Calculations on interstitial C (C_i) in Si (chemical potentials referenced to the elemental phases) with HSE06 (remark: a lower state may be missing; not checked against measurements) yield a formation energy with Fermi level in mid gap of 3.90 eV, a most stable charge with Fermi level in mid gap of 0.00 e, a formation energy with Fermi level at valence band top (charge +1) of 3.54 eV, a formation energy with Fermi level at valence band top (charge 0) of 3.90 eV and a formation energy with Fermi level at valence band top (charge -1) of 4.96 eV.
With harmonic transition-state theory on r2SCAN+rVV10//rev-vdW-DF2, we obtain for NH2* → NH* + H* on the Al-terminated θ-CuAl2(001) surface (remark: the same calculation in rev-vdW-DF2 missed its lab check on barriers) a log10 of the forward rate constant in s⁻¹ (200 °C) of 0.2, a log10 of the forward rate constant in s⁻¹ (300 °C) of 2.5, a log10 of the forward rate constant in s⁻¹ (400 °C) of 4.1 and a log10 of the backward rate constant in s⁻¹ (300 °C, per site at unit coverages) of 1.0.
Calculations on ring fragment cyclo[CH2CH2CH2CH2CH2CH2] adsorbed on the Si-terminated Mo3Si(110) facet with rev-vdW-DF2 yield a zero-point energy change on adsorption of -0.01 eV, a net Bader charge on the adsorbate of -0.04 e, a work function change on adsorption (one adsorbate per 1.35 nm²) of -0.26 eV and a highest harmonic wavenumber of the adsorbate of 2966 cm-1.
With HSE06, we obtain for an O atom (bonded to 1 Al at 1.71 Å and 1 In at 2.01 Å with an angle of 140°; 0.1 Å into the InAs from the interface) in a stack of Al2O3 film on the In-terminated InAs(001) substrate (remark: one small model of the interface) an intrinsic-atomic-orbital (IAO) charge of O (ground state) of -0.91 e.
Calculations on the gas-phase ion-pair formation e⁻ + PhCOOH → Ph⁺ + HOCO⁻ + e⁻ (parent molecule: benzoic acid) with ωB97M-V//ωB97X-D3(BJ) (remark: not checked against measurements) yield a thermochemical threshold energy at 0 K of 11.23 eV.
With PBEsol ΔSCF on r2SCAN+rVV10 geometries, we obtain for an I atom (bonded to 2 Ru and Al of the surface) of reacted SiH2I2 (split into SiH (on Ru), H (on Ru), I (on Ru) and I (on Al and Ru)) on bare RuAl (110) substrate (adsorbed at an areal density of 1.00/nm²) (remark: not checked against measurements; other products may be lower) a core-level I 3d5/2 binding-energy shift (relative to I bonded to Si in gaseous SiH2I2, after adding the adsorbate-free surface's work function) of -2.23 eV.
With HSE06, we obtain for interstitial Ta (Ta_i) in B4 C1 [Cm, No. 8] (chemical potentials referenced to the elemental phases) (remark: a lower state may be missing; a hybrid suits this metal reservoir poorly; not checked against measurements) a formation energy with Fermi level in mid gap of 7.39 eV, a most stable charge with Fermi level in mid gap of 1 e, a formation energy with Fermi level at valence band top (charge +3) of 3.68 eV, a formation energy with Fermi level at valence band top (charge +1) of 5.49 eV, a formation energy with Fermi level at valence band top (charge -1) of 10.13 eV and a formation energy with Fermi level at valence band top (charge -3) of 16.25 eV.
Calculations on the Fe + Os system (two neutral atoms in free space) (lowest electronic state found, head-on collision, vs. center-of-mass energy) with scalar-relativistic LDA (remark: not checked against measurements; lacks spin-orbit coupling, which matters here) yield a distance of closest approach (at 1 eV) of 1.539 Å, a distance of closest approach (at 3 eV) of 1.493 Å, a distance of closest approach (at 10 eV) of 1.391 Å, a distance of closest approach (at 30 eV) of 1.245 Å and a distance of closest approach (at 100 eV) of 1.045 Å.
Calculations on an isolated pair of neutral Si and Rb atoms (lowest electronic state found, relative to the separate atoms) with scalar-relativistic MP2 (remark: not checked against measurements) yield an interaction energy (0.7 Å apart) of 365.3 eV, an interaction energy (0.8 Å apart) of 237.5 eV, an interaction energy (0.9 Å apart) of 162.2 eV, an interaction energy (1 Å apart) of 112.8 eV, an interaction energy (1.1 Å apart) of 77.60 eV and an interaction energy (1.2 Å apart) of 53.01 eV.
With ωB97M-V/SMD//B3LYP-D4 with no outer waters, we obtain for the aqueous conversion of [Hf(SO4)2(H2O)4] (dodecahedral, singlet, ligand bound by 4 sulfuryl O) to [Hf(SO4)2(H2O)6] (square antiprismatic, singlet, ligand bound by 2 sulfuryl O) (balanced by liquid water; ligand, in any protonation state: sulfate) (remark: not checked against measurements) a standard Gibbs energy change at 25 °C of 24.3 kJ/mol.
With CCSD(T)//PBE0-D3(BJ), we obtain for the gas-phase reaction NbCl4(SH) → NbCl4 + SH (remark: not checked against measurements) a bond dissociation enthalpy at 298 K of 213.1 kJ/mol.
With ωB97M-V//ωB97X-D3(BJ), we obtain for the gas-phase dissociation SnF4(NCMe)⁻ (in loosely held pieces) → SnF4⁻ + MeCN (NCMe: acetonitrile) (remark: not checked against measurements) a dissociation energy at 0 K of 0.57 eV.
With r2SCAN+rVV10, we obtain for a single Ir adatom on Ir(111) with Cu in a quarter of its top layer (remark: the added element's arrangement is assumed) a distance to the nearest Ir atom (at the easiest hop's saddle) of 2.35 Å, a height above the clean surface's outermost atom (at the easiest hop's saddle) of 1.63 Å, a Bader charge (at the easiest hop's saddle) of -0.13 e and a magnitude of its Hirshfeld spin moment (at the easiest hop's saddle) of 1.14 μB.
With LAK on r2SCAN geometries, we obtain for an O atom (bonded to 2 Ga and 1 Zn; 2.48 Å from the defect) at an O vacancy holding two H (charge 0; as two H on metals; the missing O was bonded to 1 In, 1 Ga and 2 Zn; nearest metals Ga at 1.8 Å, Zn at 2.0 Å, In at 2.2 Å, Zn at 2.3 Å and In at 3.6 Å) in amorphous InGaZnO4 (cooled at 270 K/ps) (remark: such values missed their lab check; a learned potential made the glass) a quadrupole coupling C_Q of ¹⁷O of 5.79 MHz.
Calculations on an O atom (bonded to 2 Si at 1.61 Å with an angle of 145°; 3.5 Å from the defect's centre; 5.0 Å into the amorphous SiO2 from the interface) at an O vacancy (charge 0; 3.4 Å into the amorphous SiO2 from the interface) in a stack of SiO2/Si(110) with r2SCAN ΔSCF on HSE06 geometries (remark: atoms' shifts narrowly missed their lab check; one small model of the interface) yield a core-level O 1s binding-energy shift (relative to the mean line inside the amorphous SiO2 without the defect) of -0.18 eV.
With LDA, we obtain for wurtzite Al0.67Sc0.33N alloyed with Ga at 25% of the cation sites (zero stress, one Al20Sc16Ga12N48 SQS supercell, coherent switching path through the planar layered-hexagonal structure) a spontaneous polarization (half the charge switched along c) of 114.3 μC/cm².